Calculated properties

r2SCAN+rVV10 gives Zr on Mo's site beside an adatom of H in free-standing monolayer 2H-MoSe2 (remark: the same atoms are lower as another defect; not checked against measurements) a formation energy when neutral (from hcp Zr, H2 gas and bcc Mo) of -0.37 eV.

r2SCAN+rVV10 gives a single tungsten adatom on a free-standing 2H-WSe$_{2}$ monolayer compressed biaxially by 2% (remark: the same atoms are lower as another defect; not checked against measurements) an E$_{f}$(q = 0), μ_W = μ(bcc W) of 7.25 eV, a neutral defect formation energy (W-rich) of 7.25 eV and a neutral defect formation energy (Se-rich) of 8.83 eV.

HSE06 predicts that Al substituting for W adjacent to V_S in free-standing monolayer 2H-WS$_{2}$ (remark: not checked against measurements) has a formation energy when neutral (from fcc Al, bcc W and α-S) of 5.11 eV.